Simulation summary

According to RPBE//rev-vdW-DF2, the reaction CNH* → NH* + C* on Al/Co-terminated CoAl(110) (remark: not checked against measurements) has a reaction energy at infinite separation of the adsorbed species of -0.03 eV.

At the rev-vdW-DF2//r²SCAN+rVV10 level, the reaction TiCl4 → TiCl3* + Cl* (dissociative adsorption) on bare β-Ga2O3(010) (1.37 nm² cell) (remark: not checked against measurements) shows a reaction energy at the most stable site found, from separated reactants to product of -3.88 eV.

According to r²SCAN on r²SCAN+rVV10 geometries, the reaction Zn-O + HF → Zn-F + H-O of one molecule with one Zn-O bond in Zn2SiO4 (amorphous) (at one 2.01 Å bond chosen for a low-lying TS, where the attacked Zn has 4 O neighbors and the leaving O has 1 Si and 3 Zn, at 106°, 112° and 113° to the bond) (remark: the same calculation in r2SCAN+rVV10 missed its lab check on reaction energies; a learned potential made the glass; other bonds change too; the search is unsure in glasses with a metal; the molecule falls apart with no barrier; includes a lasting rearrangement of the glass) has a ΔE_rxn (vs. free molecule + empty glass, negative = favourable) of -0.97 eV.

According to rev-vdW-DF2 on r²SCAN+rVV10 geometries, the reaction Si-O + HBr → Si-Br + H-O of one molecule with one Si-O bond in Si4O5N2 (amorphous) (3 typical bonds, averaged) (remark: the same calculation in r2SCAN+rVV10 missed its lab check on reaction energies; a learned potential made the glass; at some sites the attacked bond doesn't fully break) has a ΔE_rxn (vs. free molecule + empty glass, negative = favourable) of 1.64 eV.

According to RPBE//rev-vdW-DF2, the reaction ZrCpCl* → ZrCl* + (Cp)* on Al-terminated D023-ZrAl3(110) (remark: this method puts whole depositions too far uphill) has a reaction energy at infinite separation of the adsorbed species of 0.94 eV.

At the r²SCAN+rVV10//rev-vdW-DF2 level, H elimination from adsorbed cyclo[C(CHCH3)CHCHCHCH] to adsorbed cyclo[C(CHCH2)CHCHCHCH] plus adsorbed H on the Al-terminated Ni2Al3(10-11) surface (remark: not checked against measurements) shows a reaction energy at infinite separation of the adsorbed species of -0.12 eV.

According to optB88-vdW//rev-vdW-DF2, the reaction Ni(CH3NC(CH3)NCH2)(Me-amd)* → Ni(Me-amd)* + CH3NC(CH3)NCH2* on Ni(111) (Me-amd: N,N'-dimethylacetamidinate) (remark: this method puts whole depositions too far uphill) has a reaction energy at infinite separation of the adsorbed species of 0.18 eV.

At the HSE06-D3(BJ)//r²SCAN+rVV10 level, the reaction GeCl3* → GeCl2* + Cl* (decomposition of an adsorbed fragment; the group's Cl moves to a surface Ge atom that is two bonds from its site, and its Ge atom bonds to a surface Ge atom that is two bonds from its site) at the two atoms of one dimer (Ge-GeCl3 and Ge-Cl) on otherwise unpassivated Ge(001)-(2×1) (lateral cell area of 2.56 nm²) (remark: not checked against measurements; a state with two lone dangling bonds may have a lower, spin-polarized form; other bonds change too) shows a reaction energy ΔE of 0.01 eV.

According to rev-vdW-DF2, the reaction Si2H6* → SiH3SiH2* + H* on Ni/Si-terminated NiSi(111) precovered with 0.6 iPr-dad per nm² (1.54 nm² cell, iPr-dad: 1,4-diisopropyl-1,4-diazabutadiene) (remark: not checked against measurements; an adsorbed state may be short-lived) has a reaction energy at infinite separation of the adsorbed species of -1.27 eV.

According to r²SCAN+rVV10//rev-vdW-DF2, the reaction CHCHC(C)CHCH* → CHCHCCHCH* + C* on Si-terminated HfSi(210) (axes b < c < a) (remark: not checked against measurements; the surface itself rearranges) has a reaction energy at infinite separation of the adsorbed species of 0.25 eV.

At the optB88-vdW//rev-vdW-DF2 level, the elementary step NH3* + F* → NH2* + HF* on Pt(111) (remark: not checked against measurements) shows a reaction energy at infinite separation of the adsorbed species of 0.12 eV.

At the rev-vdW-DF2 level, CCHCHCHC* → CHCHC* + CHC* on Ir(100) (remark: not checked against measurements) shows a reaction energy at infinite separation of the adsorbed species of -0.04 eV.

At the rev-vdW-DF2//r²SCAN+rVV10 level, the reaction I* + H* → HI(g) (recombinative desorption) at an adatom and the nearest rest atom (Si-I and Ge-H) on otherwise clean Si(111)-2×2 with adatoms (1.54 nm² cell) (remark: not checked against measurements) shows an E_rxn to fully separated products of 1.97 eV.

According to RPBE//rev-vdW-DF2, the surface reaction Rh(acac)2(ads) → Rh(acac)(ads) + acac(ads) on Rh(100) (acac: acetylacetonate) (remark: this method puts whole depositions too far uphill) has a reaction energy at infinite separation of the adsorbed species of -0.42 eV.

At the r²SCAN+rVV10//rev-vdW-DF2 level, the reaction MoO2Br2* + H* → MoO2Br* + HBr* on Mo/Si-terminated tetragonal MoSi2(110) (remark: this method puts whole depositions too far uphill) shows a reaction energy at infinite separation of the adsorbed species of 1.42 eV.

At the RPBE//rev-vdW-DF2 level, dissociation of adsorbed H2O2 into 2 adsorbed OH on Mo(110) at an O precoverage of 10.7 nm⁻² (lateral cell area: 1.12 nm²) (remark: not checked against measurements; an adsorbed state may be short-lived; the layer has a lower arrangement that the search missed) shows a reaction energy at infinite separation of the adsorbed species of -4.68 eV.

According to rev-vdW-DF2 on r²SCAN+rVV10 geometries, the reaction Ga-O + HBr → Ga-Br + H-O of one molecule with one Ga-O bond in amorphous InGaZnO4 (at one 1.91 Å bond picked for a low product, with the attacked Ga bonded to 5 O, and the leaving O to 3 Ga at angles of 125° and 131° to the bond) (remark: the same calculation in r2SCAN+rVV10 missed its lab check on reaction energies; a learned potential made the glass; other bonds change too; the search is unsure in glasses with a metal; the molecule falls apart with no barrier; includes a lasting rearrangement of the glass) has a ΔE_rxn (vs. free molecule + empty glass, negative = favourable) of -1.03 eV.

According to r²SCAN on r²SCAN+rVV10 geometries, the reaction Si-CH3 + CH3OH → Si-OCH3 + CH4 of one molecule with one Si-CH3 bond in hydrogenated amorphous silicon-carbon alloy (a-SiC:H) with 42 at.% H (model composition Si40C44H60) (one 1.87 Å Si–C bond chosen for a low transition state, attacked Si bonded to 1 H and 3 C, leaving C bonded to 3 H and 1 Si at 107°, 112° and 114° to the bond) (remark: the same calculation in r2SCAN+rVV10 missed its lab check on reaction energies; the glass is a bond-switching model) has a ΔE_rxn (vs. free molecule + empty glass, by-product removed to the gas phase, negative = favourable) of -1.13 eV.

At the RPBE//r²SCAN+rVV10 level, the etch step *TaCl + *Cl → TaCl2(g) (the Ta is an adatom, and takes Cl from the terrace) on Cl-covered Ta(110) (0.8 Cl atoms per nm² on the terrace) (A = 1.23 nm² per surface cell) (remark: not checked against measurements; its electronic state is in doubt; the product is barely a minimum) shows a surface reaction energy before product desorption of 0.18 eV.

At the optB88-vdW//rev-vdW-DF2 level, the reaction Al(N(CH3)2)2* + CuCl* → Al(N(CH3)2)2Cl* + Cu* on Al/Cu-terminated θ-CuAl2(101) (remark: this method puts whole depositions too far uphill) shows a reaction energy at infinite separation of the adsorbed species of -0.77 eV.

At the rev-vdW-DF2 level, the reaction HCHO* → HCO* + H* on Ru(0001) precovered with 0.6 cymene per nm² (1.59 nm² cell, cymene: p-cymene) (remark: not checked against measurements; an adsorbed state may be short-lived) shows a reaction energy at infinite separation of the adsorbed species of -0.26 eV.

According to r²SCAN+rVV10//rev-vdW-DF2, the reaction SiCl3F* → SiCl3* + F* on Co/Si-terminated CoSi2(110) (remark: not checked against measurements) has a reaction energy at infinite separation of the adsorbed species of -0.63 eV.

According to RPBE//rev-vdW-DF2, the reaction MoOBr3* → MoOBr2* + Br* on Si-terminated Mo5Si3(110) (remark: this method puts whole depositions too far uphill) has a reaction energy at infinite separation of the adsorbed species of -0.72 eV.

According to rev-vdW-DF2, the reaction Ni(NO)* → Ni* + NO* on Al-terminated NiAl(100) (remark: this method puts whole depositions too far uphill) has a reaction energy at infinite separation of the adsorbed species of -1.28 eV.

According to r²SCAN+rVV10//rev-vdW-DF2, the elementary step CH2NH2* → CHNH2* + H* at the Al/Ru-terminated (110) surface of RuAl (remark: not checked against measurements; the slab's lower magnetic state isn't used) has a reaction energy at infinite separation of the adsorbed species of -0.44 eV.

At the r²SCAN+rVV10//rev-vdW-DF2 level, the reaction Hf(CH3)2(NH3)Cp2* → Hf(CH3)2Cp2* + NH3* on Hf/N-terminated HfN(100) (remark: this method puts whole depositions too far uphill; an adsorbate's ring lies on the surface, and has nearly left its metal; an adsorbed state has a lower form, perhaps behind a barrier) shows a reaction energy at infinite separation of the adsorbed species of 1.00 eV.

According to RPBE//r²SCAN+rVV10, the reaction O-H* + O-Zr(OH)3* → (O)2Zr(OH)2* + H2O (condensation; following O-H* + ZrCl4 → O-ZrCl3* + HCl and then O-ZrCl3* + H2O → O-ZrCl2(OH)* + HCl and then O-ZrCl2(OH)* + H2O → O-ZrCl(OH)2* + HCl and then O-ZrCl(OH)2* + H2O → O-Zr(OH)3* + HCl; the grafted Zr is bonded to one O and one OH of the surface) on OH-terminated amorphous SiO2 (4.1 OH nm⁻²) (lateral cell size 1.45 nm²) (remark: not checked against measurements; may be largely strain; one patch of a glass that a learned potential made) has an energy of the separated products relative to the initial state of 0.39 eV, a reaction energy with the products still adsorbed of 0.35 eV and a desorption energy of the gaseous byproduct of 0.04 eV.

At the rev-vdW-DF2//r²SCAN+rVV10 level, the reaction CH3* + H* → CH2* + H2(g) (elimination from an adsorbed fragment; the group's H leaves with the other site's H) at the two atoms of one dimer (Si-CH3 and Si-H) on otherwise H-covered 3C-SiC(001)-2×1 (1.52 nm² cell) (remark: not checked against measurements) shows a ΔE_rxn (adsorbed products, before desorption) of 3.29 eV.

At the r²SCAN+rVV10//rev-vdW-DF2 level, the reaction Sc(CH3C(O)CHC(CH2)O)(acac)2* → Sc(acac)2* + CH3C(O)CHC(CH2)O* on Sc/Si-terminated ScSi(010) (axes c < a < b) (acac: acetylacetonate) (remark: this method puts whole depositions too far uphill) shows a reaction energy at infinite separation of the adsorbed species of -0.99 eV.

According to RPBE//r²SCAN+rVV10, the reaction SiMe3(NMe2) → SiMe3* + NMe2* (dissociative adsorption) on bare Ti(0001) surface (lateral cell area of 1.19 nm²) (remark: not checked against measurements; its electronic state is in doubt; r2SCAN+rVV10's magnetism here may be an artefact) has a reaction energy ΔE, separated reactants → product of -0.21 eV and a reaction energy at the most stable site found, from separated reactants to product of -0.28 eV.

At the HSE06-D3(BJ)//r²SCAN+rVV10 level, the reaction H2O(g) → OH* + H* (dissociative adsorption) at facing atoms of two dimer rows (bare Si and bare Si) on clean 2×1-reconstructed Si(001) (lateral cell size 2.36 nm²) (remark: not checked against measurements; a state with two lone dangling bonds may have a lower, spin-polarized form) shows a product energy relative to the isolated reactants of -2.33 eV.

At the HSE06-D3(BJ)//r²SCAN+rVV10 level, the reaction N-H* + N-Ti(OiPr)3* → (N)2Ti(OiPr)2* + iPrOH (later ligand exchange; following N-H* + Ti(OiPr)4 → N-Ti(OiPr)3* + iPrOH; the grafted Ti is bonded to one NH of the surface) on β-Si3N4(0001) surface with 6.0 NH2/nm² and 6.0 NH/nm² (lateral cell size 1.50 nm²) (remark: not checked against measurements) shows a reaction energy to the separated products, at the best site found of 1.19 eV.